Calculated properties

Q: What does HSE06 give for phosphorus replacing oxygen in MgO (charge 0, spin 1/2, about D3d symmetry, nucleus: Mg with 6 O at 2.09 to 2.12 Å, 3.61 Å from the atom with the most spin, mean of 2 alike)?
A: The quadrupole coupling eQVzz/h of ²⁵Mg is 0.52 MHz and the net spin on the atom (in its Voronoi cell) is -0.001 electrons.

Q: What does r²SCAN+rVV10 give for the reaction Si-H + HF → Si-F + H2 of one molecule with one Si-H bond in hydrogenated amorphous silicon, with 10% H (modelled as H12Si108) (at one 1.5 Å bond picked as typical, with the attacked Si bonded to H at 1.50, Si at 2.30, Si at 2.30 and Si at 2.36 Å, and the leaving H to 1 Si, with the molecule beside it, before it reacts) (remark: a learned potential made the glass)?
A: The distance from the attacked Si to the leaving H is 1.51 Å, the distance from the attacked Si to the molecule's F is 3.98 Å, the distance from the molecule's F to the transferred H is 0.94 Å and the distance from the leaving H to the transferred H is 1.65 Å.

Q: What does PBEsol ΔSCF on r²SCAN+rVV10 geometries give for an F atom (bonded to Si of the surface) of reacted XeF2 (split into FXe (on O) and F (on Si)) on dehydrated a-SiO₂ (strained, exposed Si sites, 1.4 free OH nm⁻²) (adsorbed at an areal density of 0.69/nm²) (remark: not checked against measurements; one small patch, and a learned potential made the glass; the surface is metastable, as it has a lower form; other products may be lower)?
A: The core-level F 1s binding-energy shift (relative to F bonded to Xe in gaseous XeF2) is 1.28 eV.

Task: estimate the r²SCAN+rVV10 result for the reaction Si-N + NH3 → Si-NH2 + H-N of one molecule with one Si-N bond in a-Si₂N₂O (arithmetic mean across 3 typical bonds) (remark: barely checked against measurements; a learned potential made the glass; probably about 0.2 eV too low, to judge by coupled cluster on molecules; at some sites the attacked bond doesn't fully break; at some sites a higher saddle may lie on the way; at some sites it includes the molecule's move from another atom, where it may react more easily).
Answer: activation barrier (from the molecule's lowest state beside the bond) 1.99 eV

Q: What does r²SCAN+rVV10//rev-vdW-DF2 give for an adsorbed H atom on the Si-terminated CoSi₂(111) surface precovered with 7.2 I atoms/nm² (slab area 1.12 × 10⁻¹⁴ cm² per cell) (remark: the same calculation in rev-vdW-DF2 missed its lab check on clean surfaces)?
A: The formation energy (against H2(g)) is -0.17 eV and the change in adsorption energy from the clean surface (positive if weaker) is 0.33 eV.

Q: What does PBEsol ΔSCF on r²SCAN+rVV10 geometries give for a Si atom (in SiH3; bonded to 3 H, and to O of the surface) of reacted Si2H6 (split into SiH3 (on Si) and H4OSi (with OH from the slab, with no bond to the surface)) on Si(100)-(2×1):H,OH with one of each on every dimer and all OH along the same edge of the row (adsorbed at an areal density of 0.85/nm²) (remark: not checked against measurements; other products may be lower)?
A: The core-level Si 2p3/2 binding-energy shift (relative to Si bonded to 3 H and Si in gaseous Si2H6) is -0.93 eV.

Q: What does r²SCAN give for a Zn atom (neighbours O at 2.01, 2.01 and 2.13 Å; nearest metal Ga at 2.68 Å; 3.33 Å from the defect) at an O vacancy holding one H (charge 0; as H on metal; the missing O was bonded to 2 Ga and 2 Zn; nearest metals Ga at 1.8 Å, Zn at 2.6 Å, Zn at 2.8 Å, Zn at 3.3 Å and Ga at 3.4 Å) in gallium zinc oxide (amorphous, 1 Ga per 2 Zn) (remark: a learned potential made the glass; this form is never the stable one in HSE06)?
A: The net s spin on the atom (in its PAW sphere) is 0.057 electrons, the net p spin on the atom (in its PAW sphere) is 0.050 electrons and the net d spin on the atom (in its PAW sphere) is 0.013 electrons.

Task: estimate the CCSD(T)//ωB97X-D3(BJ) result for the gas-phase ion-pair formation e⁻ + Fe(O2CH) → Fe⁺ + O2CH⁻ + e⁻ (remark: not checked against measurements; a ground state's spin is unsure).
Answer: thermochemical threshold energy at 0 K 8.24 eV

Q: What does LDA on r²SCAN+rVV10 geometries give for an M-phase (P21/c) HfO₂ (1̄11) film with 6 layers of metal ions and vacuum on both sides (bare, doped with 1 Zr for Hf per 44 Å² cell, dopants in the outermost cation layer) (remark: the same calculation in r2SCAN+rVV10 missed its lab check)?
A: The segregation energy from the film's middle (negative if favorable) is -0.115 eV per Zr.

Q: What does r²SCAN ΔSCF on r²SCAN+rVV10 geometries give for an N atom (in C2H6N; bonded to 2 C, and to Al of the surface) of the adsorbed product of the step SiMe3(NMe2) → SiMe3* + NMe2* on clean AlN(101̄0) slab (adsorbed at an areal density of 1.08/nm²) (remark: not checked against measurements; the product may have lower forms)?
A: The core-level N 1s binding-energy shift (relative to N bonded to 2 C and Si in gaseous SiMe3(NMe2)) is -1.54 eV, the initial-state part of the N 1s shift (relative to N bonded to 2 C and Si in gaseous SiMe3(NMe2)) is -0.26 eV and the final-state (screening) part of the N 1s shift (relative to N bonded to 2 C and Si in gaseous SiMe3(NMe2)) is -1.28 eV.

Q: What does DD-PBE0 on HSE06 geometries give for antimony replacing gallium in GaN (charge +1, spin 1/2, about C3v symmetry, nucleus: Sb with 4 N at 2.07 to 2.12 Å, part of the defect, 2.12 Å from the atom with the most spin)?
A: The quadrupole coupling eQVzz/h of ¹²¹Sb is -11.8 MHz and the net spin on the atom (in its Voronoi cell) is 0.193 electrons.

Task: estimate the r²SCAN+rVV10//rev-vdW-DF2 result for COH on the Mo/Si-terminated (110) surface of tetragonal MoSi₂ (remark: the same calculation in rev-vdW-DF2 missed its lab check).
Answer: formation energy (against CH4(g), H2O(g) and H2(g)) 1.43 eV